DFT results

ramsdellite TiO2 [Pnma], Lu substituting for Ti, 1 in 8 by r²SCAN+D3(BJ)-ATM => total magnetization of the cell 1 Bohr magnetons, maximum local spin moment 0.652 Bohr magnetons
Ge₄Si₃C₃ [Cm, no. 8], neutral V_{Ge} center (next to 1 C), 30 atoms per supercell by MS-PBEl (remark: doubtful: the moment doesn't fit the electron count, so bands are partly filled on this k-mesh) => total magnetization of the cell 0.667 Bohr magnetons, maximum local spin moment 0.272 Bohr magnetons
Ba₄OBr₆ [P6₃mc, no. 186], Y_{Ba} center (10-fold site), 1 out of 16 by PBEsol => total magnetization of the cell 0.990 Bohr magnetons
Al₄PAs₃ [Pmn2₁, no. 31], Ti_{Al} center (site 3 of 4), 1 out of 16 by PBEsol+SOC => total magnetization of the cell 1.001 Bohr magnetons, maximum local spin moment 0.762 Bohr magnetons, largest orbital moment magnitude on any atom 0.020 Bohr magnetons
Zn₃Sn₂O₇ [Cmc2₁, no. 36], neutral V_{Sn} center, 48 atoms per supercell by r²SCAN => total magnetization of the cell 4 Bohr magnetons, maximum local spin moment 0.688 Bohr magnetons
CaBi₂ZrO₆ [R3, no. 146], neutral Zr_{Bi} center (site 2 of 2), 30 atoms per supercell by LDA => total magnetization of the cell 1 Bohr magnetons
SrTl₂SnCl₆ [R3, no. 146], neutral Sr_{Tl} center (site 2 of 2), 30 atoms per supercell by PBEsol => total magnetization of the cell 1 Bohr magnetons, maximum local spin moment 0.285 Bohr magnetons
zinc-blende CdSe [F-43m], Ti substituting for Cd, 1 in 16 by r²SCAN => total magnetization of the cell 1.926 Bohr magnetons, maximum local spin moment 1.528 Bohr magnetons